Computed values

When CaCuRuGe2 [I-4m2] is calculated with DFT (r2SCAN), the mean density of states in a window of roughly ±0.2 eV centred on EF is 0.548 states/eV per atom, the direction-averaged Drude plasma frequency is 4.006 eV, the intraband plasma frequency ωp (E ∥ ab) is 4.283 eV, the c-axis Drude plasma frequency is 3.385 eV, the ρ0λ averaged over transport directions is 14.17 10⁻¹⁶ Ω m² and the in-plane ρλ product is 12.02 10⁻¹⁶ Ω m².

When MgLiCuSnS4 [I-4] (+3% (001) biaxial strain) is calculated with SevenNet-l3i5 (machine-learned potential), the lowest optical phonon frequency at Γ (imaginary shown as negative) is 78.19 cm-1.

We ran PET-MAD-S 1.6+D3(BJ) (machine-learned potential) on PtCl3I [C2/m] (remark: doubtful) and found that its volume is 24.8 Å³/atom.

When Cs2MoOF5 [I4mm] (-1.2% (001) biaxial strain) is calculated with hybrid DFT (HSE06), the largest local magnetic moment (spin contribution) is 0.534 μ_B, the ΔE vs. the undeformed cell is 0.427 meV per atom and the average of the two in-plane principal stresses (tension taken as positive) is -0.261 GPa.

We ran rVV10 on TiSnS2Te2 [P3m1] and found that its mean density of states in a window of roughly ±0.2 eV centred on EF is 0.298 states/eV per atom, its G_Hill is 16.55 GPa, its VRH-averaged elastic modulus E is 42.76 GPa, its c11 is 85.26 GPa, its c12 is 31.13 GPa and its c13 is 16.47 GPa.

When MgAg2GeS4 [I-42m] is calculated with DFT-PBEsol, the lowest optical phonon frequency at Γ (imaginary shown as negative) is 48.82 cm-1.

When Ge4Te3Se [R3m] is calculated with DFT-PBEsol, the G_Hill is 31.62 GPa, the VRH-averaged elastic modulus E is 76.60 GPa, the c11 is 99.37 GPa, the c12 is 20.20 GPa, the c13 is 29.11 GPa and the c33 is 54.24 GPa.

We ran WC on MoCo2B2 [I4/mmm] (on the lattice of NbCo2B2) and found that its mean density of states in a window of roughly ±0.2 eV centred on EF is 0.680 states/eV per atom.

We ran DFT (r2SCAN) on CsZnCuSe2 [Cmme] and found that its volume is 27.7 Å³/atom.

When BaCu2In [R-3m] is calculated with r²SCAN+rVV10, the mean density of states in a window of roughly ±0.2 eV centred on EF is 0.524 states/eV per atom and the avg. Fermi velocity vF is 5.646 10⁵ m/s.

We ran DFT (r2SCAN) on Fe7Al2 [P-3m1] (+2.4% (0001) biaxial strain) and found that its unit-cell edge length a is 4.194 angstrom, its lattice parameter c is 7.405 angstrom, its density is 6.548 g/cm3, its average nearest-neighbor distance ⟨dNN⟩ is 2.428 angstrom, its min. Fe–1NN distance is 2.388 angstrom and its longest Fe–X distance (X = first-shell neighbor) is 2.959 angstrom.

We ran DFT (r2SCAN) on GaPSSe3 [P1] and found that its longest Se–X distance (X = first-shell neighbor) is 2.428 angstrom.

When Y2LuRu2In [I4/mmm] is calculated with DFT-PBEsol, the mean density of states in a window of roughly ±0.4 eV centred on EF is 0.522 states/eV per atom, the G_Hill is 44.68 GPa, the VRH-averaged elastic modulus E is 116.0 GPa, the maximum phonon frequency at Γ (simulation cell) is 212.4 cm-1, the E_mix (ref. Y3Ru2In and Lu3Ru2In, both P4/mmm) is 8.609 meV per atom and the Poisson's ratio (Hill) is 0.298.

When ZrGeTe [P4/nmm] is calculated with MACE-MPA-0 (machine-learned potential) (remark: without LO-TO splitting), the highest optical phonon frequency at Γ is 203 cm-1.

We ran DFT (r2SCAN) on CdBePH [P3m1] and found that its density is 4.717 g/cm3, its average nearest-neighbor distance ⟨dNN⟩ is 1.857 angstrom, its unit-cell edge length a is 3.613 angstrom, its lattice parameter c is 4.777 angstrom and its mean distance between the cadmium site and the 3 closest atoms is 2.241 angstrom.

When Hf3Ru2Pd [P4/mmm] is calculated with r²SCAN+rVV10, the volume is 17.1 Å³/atom.

We ran DFT (r2SCAN) on Ga6SbAs5 [Cm] and found that its volume is 24.0 Å³/atom.

We ran SevenNet-l3i5+D3(BJ) (machine-learned potential) on ZnBiBr [Cmcm] (remark: doubtful: it relaxed to a cell whose proportions differ from the given one's by over 8%; without LO-TO splitting) and found that its highest optical phonon frequency at Γ is 201 cm-1.

When RbKNaP [P63mc] is calculated with hybrid DFT (HSE06), the computed lowest direct band-gap energy E_dir is 0.873 eV.

We ran DFT (r2SCAN) on Cd3Mg2Te5 [R3m] and found that its formation enthalpy is -0.76 eV per atom.

We ran MACE-MPA-0 (machine-learned potential) on CoHgC4N4Se3S [P1] and found that its incompressibility is 9 GPa.

We ran PBEsol+SOC on Co2IrAl3 [P4/mmm] and found that its mean density of states in a window of roughly ±0.2 eV centred on EF is 0.383 states/eV per atom, its largest local magnetic moment (spin contribution) is 0.202 μ_B and its maximum absolute site-resolved orbital moment m_orb is 0.011 μ_B.

We ran hybrid DFT (HSE06) on Nb2CSi [Pmn21] and found that its mean density of states in a window of roughly ±0.2 eV centred on EF is 0.261 states/eV per atom.

We ran MACE-MPA-0 (machine-learned potential) on Sr2Zn2GeSn [P-6m2] and found that its lowest optical phonon frequency at Γ (imaginary shown as negative) is 44.04 cm-1.